DFT results

With r2SCAN+rVV10, we obtain for C₁₀H₆Ga₂F₄N₄ in No. 12 (uniaxially strained by +1.5% along [001]) (remark: doubtful) a hole conductivity effective mass (directional harmonic mean) of 3.325 m0.